Simulation summary

At the PBEsol level, Be3HgZn2Te6 (No. 8) shows an average volume per atom of 25.9 Å3/atom.